Simulation summary

| formula | system | method | remark | mixing enthalpy ΔH_mix with respect to InSbTe3 and InSbSe3 in the same 2D structure [meV/atom] |
|---|---|---|---|---|
| InSbTeSe2 | 2D form | r2SCAN meta-GGA | doubtful: it includes the strain energy of another functional's geometry | 30.29 |